Crystal, Symmetry, Theory, net magnetic moment μ [Bohr magnetons per atom]
Na₂HgS₂, No. 12, r²SCAN, 0.0